First-principles data

We ran r²SCAN+rVV10 on orthorhombic silicon phosphide and found that its averaged Si self-IFC is 247 N/m and its averaged P self-IFC is 193 N/m.